Computed values

According to HSE06 on r2SCAN+rVV10 geometries, Zr-doped o-HfO2 (Pca2₁) at 25% of the cation sites, with the dopants layered in successive adjacent cation planes perpendicular to a (Hf24Zr8O64 cell at zero stress, coherent polarization reversal in which polar layers become spacers and vice versa) (remark: not checked against measurements; may be too low, as this method's own top may lie elsewhere; another path to the same state is lower) has a ferroelectric switching barrier of 49.2 meV per formula unit.

At the r2SCAN+rVV10 level, Y-substituted polar orthorhombic Hf0.5Zr0.5O2 with Y on 6.25% of cation sites and 1.56% of the O sites vacant to compensate it ((111) thin film, in-plane biaxial strain +3%, one Hf15Zr15Y2O63 quasirandom supercell, homogeneous ferroelectric switching along the Pbcm path in which O²⁻ penetrates the cation planes) (remark: not checked against measurements) shows a ferroelectric switching barrier of 169.7 meV per formula unit, a ΔE between final and initial polarization states, E_final − E_initial, with dopants kept on their original sites of -5.1 meV per formula unit, a ferroelectric polarization Ps along c, half of the total reversal 2P_s of 74.0 μC cm⁻² and an out-of-plane component of the spontaneous polarization (Ps) of 41.6 μC cm⁻².

At the GGA-PBEsol level, Gd-substituted polar orthorhombic Hf0.5Zr0.5O2 with Gd on 6.25% of cation sites and 1.56% of the O sites vacant to compensate it ((001) film under -2% biaxial strain, one quasirandom Hf15Zr15Gd2O63 supercell, lowest of the unconstrained polarization-reversal paths found, 32 f.u. reversed) (remark: not checked against measurements; the path passes a structure below both polar states) shows a ferroelectric switching barrier of 27.2 meV per formula unit.

At the r²SCAN level, w-AlN with 16.7% In on the cation sublattice, ordered as complete columns parallel to c (stress-free Al40In8N48 supercell, coherent polarization reversal via the layered hexagonal structure) (remark: not checked against measurements) shows a ferroelectric switching barrier of 338.5 meV per formula unit, a ΔE between final and initial polarization states, E_final − E_initial, with dopants kept on their original sites of 0.0 meV per formula unit and a ferroelectric polarization Ps along c, half of the total reversal 2P_s of 129.0 μC cm⁻².

According to r2SCAN+rVV10, Mn-substituted polar orthorhombic Hf0.5Zr0.5O2 with Mn on 3.12% of cation sites and 1.56% of the O sites vacant to compensate it (at zero stress, one Zr16Hf15MnO63 SQS realization, spatially uniform switching, roles of polar and spacer layers exchanged) (remark: not checked against measurements; another path to the same state is lower) has a ferroelectric switching barrier of 105.1 meV per formula unit.

According to r2SCAN+rVV10, wz-Al0.75Sc0.25N with a cation-site Ga concentration of 25% (stress-free, one Al24Sc12Ga12N48 SQS, most favourable unconstrained ferroelectric reversal path identified in a cell of 48 f.u.) (remark: not checked against measurements) has a ferroelectric switching barrier of 83.0 meV per formula unit.

According to r²SCAN, polar orthorhombic (Pca21) Hf0.5Zr0.5O2 with Ba on 3.12% of the cation sites and compensating vacancies on 1.56% of the O sites (stress-free, one quasi-random Zr16Hf15BaO63 cell, lowest unconstrained path found for polarization reversal in 32 formula units) (remark: not checked against measurements) has a ferroelectric switching barrier of 55.9 meV per formula unit.

According to r²SCAN, polar orthorhombic (Pca21) ZrO2 with Ta on 12.5% of the cation sites and compensating vacancies on 3.12% of the cation sites (stress-free, one quasi-random Zr27Ta4O64 cell, uniform polarization reversal with oxygen crossing the cation planes, through Pbcm) (remark: not checked against measurements) has a ferroelectric switching barrier of 135.8 meV per formula unit, a ΔE between final and initial polarization states, E_final − E_initial, with dopants kept on their original sites of 3.4 meV per formula unit and a ferroelectric polarization Ps along c, half of the total reversal 2P_s of 68.3 μC cm⁻².

At the LDA level, wz-ZnO with a cation-site Mg concentration of 16.7% ((0001) epitaxial film, biaxial strain of +2%, alloy modelled by one Zn40Mg8O48 SQS, spatially uniform P reversal passing through hexagonal BN-like layers) (remark: not checked against measurements) shows a ferroelectric switching barrier of 137.6 meV per formula unit and a ΔE between final and initial polarization states, E_final − E_initial, with dopants kept on their original sites of -0.1 meV per formula unit.

According to LDA, Y-substituted polar orthorhombic ZrO2 with Y on 6.25% of cation sites and 1.56% of the O sites vacant to compensate it (Zr30Y2O63 SQS (one configuration), (111) film strained biaxially by -1%, collective polarization reversal, o-t-o path) (remark: not checked against measurements) has a ferroelectric switching barrier of 27.2 meV per formula unit, a ΔE between final and initial polarization states, E_final − E_initial, with dopants kept on their original sites of 13.8 meV per formula unit and a ferroelectric polarization Ps along c, half of the total reversal 2P_s of 51.5 μC cm⁻².

According to r²SCAN, wz-GaN with a cation-site Lu concentration of 16.7% (σ = 0, Ga40Lu8N48 SQS (one configuration), homogeneous P reversal, wurtzite → h-BN-like → inverted wurtzite) (remark: not checked against measurements) has a ferroelectric switching barrier of 360.3 meV per formula unit, a ΔE between final and initial polarization states, E_final − E_initial, with dopants kept on their original sites of 1.5 meV per formula unit and a ferroelectric polarization Ps along c, half of the total reversal 2P_s of 122.7 μC cm⁻².

According to r2SCAN+rVV10, Hf0.5Zr0.5O2:(Lu,Ta) in the polar Pca2₁ phase, on 12.5% and 12.5% of cation sites respectively (stress-free, one Hf12Zr12Lu4Ta4O64 SQS, homogeneous ferroelectric reversal, oxygen shifting across the cation planes via the Pbcm phase) (remark: not checked against measurements) has a ferroelectric switching barrier of 143.0 meV per formula unit, a ΔE between final and initial polarization states, E_final − E_initial, with dopants kept on their original sites of -0.3 meV per formula unit and a ferroelectric polarization Ps along c, half of the total reversal 2P_s of 67.2 μC cm⁻².